| Crystal | Case | Functional | Remark | Shortest adsorbate–surface Cl–Hf distance [Å] | Longest Cl–Hf(surf) bond length [Å] | Δz above the uppermost heavy atom of the adsorbate-free surface [Å] |
|---|---|---|---|---|---|---|
| bare (-111) surface of monoclinic HfO2 | Cl atom (bonded to 2 Hf of the surface) of reacted SiMe2Cl2 (split into C2H6ClSi (on Hf and O) and Cl (on Hf)), coverage 0.76 per nm² | r2SCAN+rVV10 | other products may be lower | 2.61 | 2.96 | 0.9 |